Calculated properties

formula; symmetry; case; method; remark; result
AgCuPS₄; I4̄, no. 82; -; r²SCAN; -; "highest phonon frequency ω_max 543 cm⁻¹; average phonon wavenumber 225 cm⁻¹; Debye temperature from the mean lattice vibrational frequency 433 K; largest gap in the phonon spectrum 78 cm⁻¹; zero-point vibrational energy (ZPVE) 41.9 meV atom⁻¹; cV(298 K) 0.464 kJ/(kg K)"
Mg6In2N; Fm-3m; -; r²SCAN; -; ħω_ph at 50% of cumulative ρ(77 K) 10 meV
DyNaS₂; R3̄m, no. 166; conduction-band electrons; HSE06; -; "Seebeck coefficient (1e+18 cm⁻³ doping, 600 K) -619 uV/K; Seebeck coefficient (1e+19 cm⁻³ doping, 600 K) -422 uV/K; Seebeck coefficient (1e+20 cm⁻³ doping, 600 K) -230 uV/K; Seebeck coefficient (1e+21 cm⁻³ doping, 600 K) -80 uV/K"
Li2SrSnS4; I-42m; -; r²SCAN; signs depend on the cell's orientation; "r63 (electronic contribution) 1.45 pm/V; r41 (electronic contribution) 1.49 pm/V"